Calculated properties

compound & space group & case & functional & remark & result \\
\hline
MnPtGe & P-6m2 & Ag substituting for Pt, 1 in 12 & r2SCAN & doubtful & M$_{tot}$ per cell 46.62 μ_B \\
zinc-blende cadmium sulfide & - & titanium at the cadmium position (TiCd), substitution level 1/16 & PBEsol+SOC & doubtful: the moment doesn't fit the electron count, so bands are partly filled on this k-mesh & M$_{tot}$ per cell 1.899 μ_B; largest atomic spin magnetic moment 1.340 μ_B; max. abs. orbital moment on a single atom 0.037 μ_B \\
GaInO$_3$ II & - & cobalt at the gallium position (CoGa), substitution level 1/8 & PBEsol+SOC & - & M$_{tot}$ per cell 2.017 μ_B; largest atomic spin magnetic moment 1.669 μ_B; max. abs. orbital moment on a single atom 0.011 μ_B \\
ordered Sr$_{0.2}$Ca$_{0.8}$S & C2/m, monoclinic & neutral calcium vacancy (VCa) (site 2 of 2), simulation box of 30 atoms & BLYP & doubtful: the moment doesn't fit the electron count, so bands are partly filled on this k-mesh & M$_{tot}$ per cell 1.214 μ_B; largest atomic spin magnetic moment 0.205 μ_B \\
Ac$_2$SiBr$_2$ & - & neutral silicon-on-bromine antisite (SiBr) in a sheet, simulation box of 35 atoms & PBEsol & doubtful & M$_{tot}$ per cell 1.001 μ_B \\
SrCaU$_2$O$_8$ (strontium calcium uranium oxide) & P2/m, monoclinic & neutral uranium vacancy (VU) (site 1 of 2), simulation box of 24 atoms & PBEsol+SOC & - & M$_{tot}$ per cell 1.997 μ_B; largest atomic spin magnetic moment 0.703 μ_B; max. abs. orbital moment on a single atom 0.014 μ_B \\
brownmillerite In$_2$Sr$_2$O$_5$ & Ima2, orthorhombic & phosphorus at the oxygen position (PO) (site 1 of 3), substitution level 1/20 & vdW-DF & - & M$_{tot}$ per cell 1 μ_B; largest atomic spin magnetic moment 0.628 μ_B \\
H$_3$CuZnO$_3$Cl & P2$_1$/m, monoclinic & neutral hydrogen interstitial (H$_{\mathrm{i}}$), simulation box of 36 atoms & r²SCAN+D3(BJ) & - & M$_{tot}$ per cell 3 μ_B; largest atomic spin magnetic moment 0.673 μ_B \\
U3O8 & Cmcm & Hf substituting for U (site 1 of 3), 1 in 12 & PBEsol & - & M$_{tot}$ per cell 6 μ_B; largest atomic spin magnetic moment 0.681 μ_B \\
Li$_4$NpO$_5$ (lithium neptunium oxide) & I4/m, tetragonal & neutral oxygen vacancy (VO) (next to 4 Li and 2 Np), simulation box of 30 atoms & PBEsol+U & - & M$_{tot}$ per cell 5 μ_B; largest atomic spin magnetic moment 1.643 μ_B \\
FrCrSe2 & R3m & P substituting for Se (site 1 of 2), 1 in 14 & PBEsol & - & M$_{tot}$ per cell 20 μ_B; largest atomic spin magnetic moment 3.004 μ_B \\
high-pressure clinoenstatite (MgSiO3) & C2/c & Bi substituting for Si, 1 in 8 & SOGGA & - & M$_{tot}$ per cell 1 μ_B; largest atomic spin magnetic moment 0.202 μ_B \\